Computed values

When a single Cu atom adsorbed on Al(111) at a biaxial strain of −3% is calculated with r2SCAN+rVV10, the shortest interatomic distance to Al at the equilibrium adsorption site (lowest in energy) is 2.38 angstrom, the height h at the preferred adsorption site, above the top atom of the clean surface is 1.74 angstrom, the q_Bader at the most stable adsorption site is -1.18 e, the unsigned Hirshfeld spin moment of the adatom in its ground-state adsorption site is 0.00 Bohr magnetons and the E(hcp) − E(fcc) is 0.000 eV.